{"compound": "PbTiO3", "space_group": "Pm", "system": "Ga substituting for Pb, 1 in 6", "method": "GGA-PBE", "substitution energy [eV]": 0.8}